Calculated properties

We ran r2SCAN on Au₂Pd₇La₃ (space group No. 166) and found that its La-5d N(E_F) per eV per La atom is 0.65, its La-4f N(E_F) per eV per La atom is 0.077, its Pd-4d N(E_F) per eV per Pd atom is 0.20 and its Au-5d N(E_F) per eV per Au atom is 0.074. We ran r2SCAN+U on Cr₄Bi₃YO₁₂ (space group No. 6) and found that its spacing between the uppermost valence band and the next one of like spin is 0.17 eV. When In₂BeBr₄ (space group No. 11) is calculated with r2SCAN+rVV10 shifted to the HSE06 gap, the n_b(589 nm) is 2.27, the refractive index at 589 nm nearly normal to the bc plane is 2.30 and the refractive index at 589 nm at 5° to the c axis is 2.32. When Sn₂RhSc₆ (space group No. 189) is calculated with r2SCAN, the Sc-3d N(E_F) per eV per Sc atom is 0.75, the Rh-4d N(E_F) per eV per Rh atom is 0.20, the Sn-5s N(E_F) per eV per Sn atom is 0.011 and the Sn-5p N(E_F) per eV per Sn atom is 0.24.